Simulation summary

r2SCAN meta-GGA predicts that RuIr11 in Cmmm has a shear modulus μ of 242 GPa and a Young's modulus of elasticity of 599 GPa.
r2SCAN+rVV10 gives In₁₈As₁₅S₄ in No. 146 a shear modulus μ of 20 GPa and a Young's modulus of elasticity of 53 GPa.
r2SCAN meta-GGA gives Re₃FeRu₂B₆ in No. 187 a shear modulus μ of 199 GPa and a Young's modulus of elasticity of 489 GPa.
r2SCAN+U gives MnFe₃In₃RhO₁₂ in No. 194 a shear modulus μ of 78 GPa and a Young's modulus of elasticity of 206 GPa.
r2SCAN+rVV10 predicts that WPN3 in P-6m2 has a shear modulus μ of 235 GPa and a Young's modulus of elasticity of 578 GPa.
r2SCAN+rVV10 predicts that CmTeI in Pmmn has a shear modulus μ of 13 GPa and a Young's modulus of elasticity of 32 GPa.
r2SCAN meta-GGA predicts that Mo₃Re₂C₄ in No. 194 has a shear modulus μ of 258.3 GPa and a Young's modulus of elasticity of 633 GPa.
r2SCAN meta-GGA gives Be₁₃Si₃B₆C₂ in No. 1 a shear modulus μ of 195 GPa and a Young's modulus of elasticity of 423 GPa.